formula & symmetry & method & result \\
\hline
RuSi (ruthenium monosilicide) & P6$_{3}$/mmc, #194 & TM & density of states within about 0.2 eV of the Fermi level 0.542 states/eV per atom; energy relative to the P4/nmm structure 152.0 meV/atom \\
VWGe4 & C2/m & r²SCAN & density of states within about 0.2 eV of the Fermi level 0.360 states/eV per atom \\